First-principles data

With r2SCAN ΔSCF on r2SCAN+rVV10 geometries, we obtain for a surface F atom (bonded to 2 Hf; 3.1 Å below the adsorbate-free surface's top heavy atom) beside intact adsorbed MgCp2 on fluorinated ($\bar{1}$11) facet of m-HfO$_{2}$ (θ_F = 18.3 nm⁻²) (adsorbed at a surface density of 0.76 × 10¹⁴ per cm²) (remark: its lab check passed, but had no case like this; the surface is metastable, as it has a lower form; partly dissociated, with a bond stretched by over 18%; a bond of the surface opens) an E$_{B}$(F 1s) (adsorbate-free surface E$_{vac}$ = 0, calibrated to one experimental line) of 693.40 eV.

Calculations on a surface F atom (bonded to Si, and to Al of the adsorbate; level with the adsorbate-free surface's top heavy atom) beside intact adsorbed AlMe2Cl on β-Si$_{3}$N$_{4}$(0001) carrying 6.0 F nm⁻² and 6.0 NH nm⁻² (adsorbed at a surface density of 0.67 × 10¹⁴ per cm²) with HSE06 ΔSCF on r2SCAN+rVV10 geometries (remark: its lab check passed, but had no case like this) yield an E$_{B}$(F 1s) (adsorbate-free surface E$_{vac}$ = 0, calibrated to one experimental line) of 692.90 eV.

Calculations on an F atom (bonded to B; one of 2 alike) of intact adsorbed BF3 on clean anatase TiO$_{2}$(101) (adsorbed at a surface density of 0.86 × 10¹⁴ per cm²) with PBEsol ΔSCF on r2SCAN+rVV10 geometries (remark: its lab check passed, but had no case like this) yield an E$_{B}$(F 1s) (adsorbate-free surface E$_{vac}$ = 0, calibrated to one experimental line) of 690.91 eV.

With PBEsol ΔSCF on r2SCAN+rVV10 geometries, we obtain for an F atom (in F4S; bonded to S; F-S 1.58 Å) of reacted SF6 (split into F4S (on La) and 2 × F (on La)) on pristine hexagonal La$_{2}$O$_{3}$(0001) (adsorbed at a surface density of 0.83 × 10¹⁴ per cm²) (remark: its lab check passed, but had no case like this; other products may be lower; a little less sure, as it converged slowly) an E$_{B}$(F 1s) (adsorbate-free surface E$_{vac}$ = 0, calibrated to one experimental line) of 692.63 eV.

Calculations on an added F atom (bonded to 1 Ga at 1.91 Å and 1 In at 2.20 Å with an angle of 154°; 6.4 Å into the amorphous InGaZnO4 from the interface) at an O vacancy with added F (charge +1; 6.4 Å into the amorphous InGaZnO4 from the interface) in a stack of amorphous InGaZnO$_{4}$ with an amorphous SiO$_{2}$ overlayer with HSE06 ΔSCF (remark: atoms' shifts narrowly missed their lab check; one small model of the interface) yield a F 1s peak position (binding energy, amorphous InGaZnO$_{4}$ VBM at zero, calibrated to one experimental peak) of 683.07 eV.

Calculations on a surface F atom (bonded to Al; 0.1 Å below the adsorbate-free surface's top heavy atom; one of 4 alike) beside intact adsorbed TiCl4 on AlN(0001), with three F for every four top Al atoms (coverage 1.00 per nm²) with PBEsol ΔSCF on r2SCAN+rVV10 geometries (remark: its lab check passed, but had no case like this; the slab has an unscreened polarization field; the slab's own field lowers the top's lines by roughly 0.55 eV against the substrate's; a bond of the surface opens) yield an E$_{B}$(F 1s) (adsorbate-free surface E$_{vac}$ = 0, calibrated to one experimental line) of 690.00 eV.

Calculations on an F atom (bonded to 2 Al of the surface; F-surface Al 1.75 to 1.78 Å) of reacted F2 (split into 2 × F (on Al)) on amorphous Al$_{2}$O$_{3}$ with 7.2 F atoms/nm² (adsorbed at a surface density of 0.90 × 10¹⁴ per cm²) with PBEsol ΔSCF on r2SCAN+rVV10 geometries (remark: its lab check passed, but had no case like this; one small patch, and a learned potential made the glass; the surface is metastable, as it has a lower form; other products may be lower) yield an E$_{B}$(F 1s) (adsorbate-free surface E$_{vac}$ = 0, calibrated to one experimental line) of 694.86 eV.

Calculations on an F atom (bonded to C; accepting an H bond from O; one of 2 alike) of intact adsorbed CF2 on hydroxylated MgO(111), with 13.1 bridging OH per nm² (coverage 1.09 per nm²) with PBEsol ΔSCF on r2SCAN+rVV10 geometries (remark: its lab check passed, but had no case like this; at best metastable, as a reacted form is lower) yield an E$_{B}$(F 1s) (adsorbate-free surface E$_{vac}$ = 0, calibrated to one experimental line) of 689.00 eV.